Simulation summary

crystal	space group	functional	result
C6 Sc3 Ta2 W1	C2/m	r2SCAN	ε″ (interband, 0.5 eV) 17; ε″ (interband, 0.75 eV) 13; ε″ (interband, 1 eV) 11; ε″ (interband, 1.25 eV) 12; ε″ (interband, 1.5 eV) 16; ε″ (interband, 2 eV) 17
Ni4 Pt3	Immm	r2SCAN	ε″ (interband, 3 eV) 12; ε″ (interband, 5 eV) 5.2
Au3 Cu2	C2/m	r2SCAN	ε″ (interband, 0.5 eV) 61; ε″ (interband, 0.75 eV) 27; ε″ (interband, 1 eV) 11; ε″ (interband, 1.25 eV) 5.0; ε″ (interband, 1.5 eV) 2.9; ε″ (interband, 2 eV) 7.5
Cu3 Ir1 Y3	C2/m	r2SCAN	ε″ (interband, 0.5 eV) 75; ε″ (interband, 0.75 eV) 46; ε″ (interband, 1 eV) 33; ε″ (interband, 1.25 eV) 25; ε″ (interband, 1.5 eV) 22; ε″ (interband, 2 eV) 17
Cu6 Y1 Zr1	Pmm2	r2SCAN	ε″ (interband, 3 eV) 11; ε″ (interband, 5 eV) 8.1
Fe1 Ge1 Rh4 Zn2	P4/mmm	r2SCAN	ε″ (interband, 3 eV) 17; ε″ (interband, 5 eV) 7.1
Al1 Cu5 Ge1	P4/mmm	r2SCAN	ε″ (interband, 0.5 eV) 32; ε″ (interband, 0.75 eV) 24; ε″ (interband, 1 eV) 24; ε″ (interband, 1.25 eV) 18; ε″ (interband, 1.5 eV) 11; ε″ (interband, 2 eV) 6.4
HfMnCu4	F-43m	r2SCAN	ε″ (interband, 0.5 eV) 44; ε″ (interband, 0.75 eV) 45; ε″ (interband, 1 eV) 34; ε″ (interband, 1.25 eV) 27; ε″ (interband, 1.5 eV) 23; ε″ (interband, 2 eV) 22
Fe5 Sc1	F-43m	r2SCAN	ε″ (interband, 3 eV) 15; ε″ (interband, 5 eV) 8.0
Fe2 Mn1 Zn1	P4/mmm	r2SCAN	ε″ (interband, 0.5 eV) 32; ε″ (interband, 0.75 eV) 33; ε″ (interband, 1 eV) 24; ε″ (interband, 1.25 eV) 24; ε″ (interband, 1.5 eV) 19; ε″ (interband, 2 eV) 17
Bi1 S4 Y6	Cmcm	r2SCAN	ε″ (interband, 3 eV) 5.2; ε″ (interband, 5 eV) 5.1
Rh1 Sc6 Zn2	Immm	r2SCAN	ε″ (interband, 0.5 eV) 50; ε″ (interband, 0.75 eV) 39; ε″ (interband, 1 eV) 35; ε″ (interband, 1.25 eV) 34; ε″ (interband, 1.5 eV) 28; ε″ (interband, 2 eV) 21
Fe5 Si1	Cmmm	r2SCAN	ε″ (interband, 3 eV) 15; ε″ (interband, 5 eV) 6.9
Ca2 Ni1 Rh1 Sn4	Amm2	r2SCAN	ε″ (interband, 3 eV) 14; ε″ (interband, 5 eV) 8.0
Al8 Ca3	Immm	r2SCAN	ε″ (interband, 3 eV) 16; ε″ (interband, 5 eV) 4.3
Al3 Mn2	I4/mmm	r2SCAN	ε″ (interband, 3 eV) 16; ε″ (interband, 5 eV) 11
Ge4 La3 Zn4	C2/m	r2SCAN	ε″ (interband, 0.5 eV) 40; ε″ (interband, 0.75 eV) 25; ε″ (interband, 1 eV) 23; ε″ (interband, 1.25 eV) 22; ε″ (interband, 1.5 eV) 24; ε″ (interband, 2 eV) 20
Ag1 Au2 Zn1	Immm	r2SCAN	ε″ (interband, 0.5 eV) 55; ε″ (interband, 0.75 eV) 37; ε″ (interband, 1 eV) 25; ε″ (interband, 1.25 eV) 11; ε″ (interband, 1.5 eV) 13; ε″ (interband, 2 eV) 6.5
Au1 Ni1 Zn1	I4mm	r2SCAN	ε″ (interband, 3 eV) 12; ε″ (interband, 5 eV) 7.9
Ag1 Ca1 Sn2	Cmcm	r2SCAN	ε″ (interband, 3 eV) 17; ε″ (interband, 5 eV) 4.9
H6 Ir1 K4	Im-3m	r2SCAN	ε″ (interband, 3 eV) 0.47; ε″ (interband, 5 eV) 1.4
Ga6 Ni1 Pt1	C2/m	r2SCAN	ε″ (interband, 0.5 eV) 88; ε″ (interband, 0.75 eV) 61; ε″ (interband, 1 eV) 39; ε″ (interband, 1.25 eV) 36; ε″ (interband, 1.5 eV) 32; ε″ (interband, 2 eV) 20
MoNi6Zn	P4/mmm	r2SCAN	ε″ (interband, 3 eV) 16; ε″ (interband, 5 eV) 7.2
C1 Ga1 Nb1 V1	P-3m1	r2SCAN	ε″ (interband, 3 eV) 19; ε″ (interband, 5 eV) 15
Cu1 La1 Mg4	Pmma	r2SCAN	ε″ (interband, 0.5 eV) 70; ε″ (interband, 0.75 eV) 54; ε″ (interband, 1 eV) 50; ε″ (interband, 1.25 eV) 36; ε″ (interband, 1.5 eV) 31; ε″ (interband, 2 eV) 19
ScAu6Zn5	Cmmm	r2SCAN	ε″ (interband, 0.5 eV) 100; ε″ (interband, 0.75 eV) 60; ε″ (interband, 1 eV) 57; ε″ (interband, 1.25 eV) 46; ε″ (interband, 1.5 eV) 35; ε″ (interband, 2 eV) 21
half-Heusler HoPdBi	-	r2SCAN	ε″ (interband, 3 eV) 15; ε″ (interband, 5 eV) 11
Ir1 Si1 Y1	P4/nmm	r2SCAN	ε″ (interband, 3 eV) 14; ε″ (interband, 5 eV) 8.5
ScZr4	Imma	r2SCAN	ε″ (interband, 0.5 eV) 95; ε″ (interband, 0.75 eV) 58; ε″ (interband, 1 eV) 37; ε″ (interband, 1.25 eV) 28; ε″ (interband, 1.5 eV) 28; ε″ (interband, 2 eV) 22
Rh2SnAs	P21/m	r2SCAN	ε″ (interband, 3 eV) 13; ε″ (interband, 5 eV) 12
In1 Ir5 Mg6	Cmmm	r2SCAN	ε″ (interband, 3 eV) 8.4; ε″ (interband, 5 eV) 6.3
Al3 Ru1 Sc2	R-3m	r2SCAN	ε″ (interband, 0.5 eV) 72; ε″ (interband, 0.75 eV) 42; ε″ (interband, 1 eV) 37; ε″ (interband, 1.25 eV) 30; ε″ (interband, 1.5 eV) 18; ε″ (interband, 2 eV) 15